DFT results

r2SCAN meta-GGA predicts that CeZnPN (No. 166) has a hole mass (in the ab plane) of 0.63 m_e and a hole mass (along c) of 5.9 m_e. r2SCAN meta-GGA gives MgHfF6 (R-3) a hole mass (in the ab plane) of 6.0 m_e and a hole mass (along c) of 5.6 m_e. r2SCAN+rVV10 gives CsHgBr2 (No. 121) a hole mass (in the ab plane) of 0.63 m_e and a hole mass (along c) of 0.20 m_e. r2SCAN meta-GGA gives Y4Ga2O9 (No. 14) a hole mass (at 4° from the normal to the bc plane) of 0.90 m_e, a hole mass (at 4° from c) of 2.9 m_e and a hole mass (along b) of 14 m_e. r2SCAN meta-GGA predicts that OsSbAs (Pmn21) has a hole mass (along c) of 0.94 m_e, a hole mass (along a) of 1.0 m_e and a hole mass (along b) of 1.1 m_e. r2SCAN meta-GGA predicts that Na2CdCl4 (No. 55) has a hole mass (along b) of 1.8 m_e, a hole mass (along a) of 4.9 m_e and a hole mass (along c) of 5.6 m_e. r2SCAN meta-GGA predicts that LiRaRhF6 (No. 149) has a hole mass (in the ab plane) of 30 m_e and a hole mass (along c) of 13 m_e. r2SCAN+rVV10 predicts that C12H20 (P-1) has a hole mass (at 6° from a) of 2.6 m_e, a hole mass (at 4° from the normal to the ab plane) of 5.2 m_e and a hole mass (at 18° from the normal to the ac plane) of 29 m_e.